First-principles data

* Zr4Pt3HfN2 (#69): r2SCAN meta-GGA average volume per atom 16.8 Å³/atom